Simulation summary

At the r²SCAN+rVV10 shifted to the HSE06 gap level, triclinic Mg(CH₂N₅)₂·4H₂O (#2) shows a photon energy hν at the 1 per micron onset of direct absorption of 5.52 eV, a calculated offset of the absorption onset above the band gap of 0.18 eV, a photon energy hν at the 10 per micron onset of direct absorption of 5.69 eV, an absorption coefficient at 589 nm from direct transitions of 0.00 per μm and a η_max of an ideal 0.5 μm thick solar cell (direct transitions only) of 0.0 %.
At the HSE06 level, rhombohedral PaH₂I₂ (#166) shows a calculated minimum direct band gap of 1.31 eV.
According to r²SCAN, NbRuSi (Pnma) (remark: metallic, and in good metals electrons carry most of the heat) has a Pugh ratio (K/G) of 2.26, a vl of 6.79 km/s, a vt of 3.58 km/s, an average speed of sound of 4.01 km/s, a T_Debye of 487 K and a theoretical minimum κL of 1.3 W m-1 K-1.
At the r²SCAN+rVV10 level, La4BiSb2As (P2/m) shows an imaginary part of the interband dielectric function at 0.5 eV of 6.8, an imaginary part of the interband dielectric function at 0.75 eV of 12, an imaginary part of the interband dielectric function at 1 eV of 11, an imaginary part of the interband dielectric function at 1.25 eV of 11, an imaginary part of the interband dielectric function at 1.5 eV of 11 and an imaginary part of the interband dielectric function at 2 eV of 8.5.
At the HSE06 level, tetragonal AgCu₂O₄ (#88) shows a calculated VBM–CBM gap of 0.00 eV.
At the r²SCAN+U level, Li2AgCrF8 (Cmmm) shows a mean atoms-in-molecules (AIM) basin volume for Li of 3.2 Å^3, a mean atoms-in-molecules (AIM) basin volume for Ag of 15.3 Å^3, a mean atoms-in-molecules (AIM) basin volume for Cr of 6.3 Å^3 and a mean atoms-in-molecules (AIM) basin volume for F of 13.7 Å^3.
According to r²SCAN, rhombohedral ordered Sr₀.₅Ca₀.₅Zn (#160) has a bulk modulus K of 22 GPa.
According to r²SCAN, orthorhombic Hf₂IrPt₅ (#55) has a CIE L* of 76, an a* of 4, a yellowness (b*) of -4 and a C* value in CIELAB color space of 6.